When Co(tmeda)Cl adsorbed on Al/Co-terminated CoAl(110) (tmeda: tetramethylethylenediamine) is calculated with rev-vdW-DF2 (remark: some starts fell apart, so it may be short-lived), the Co–Cl bond distance in the adsorbate is 2.31 Å.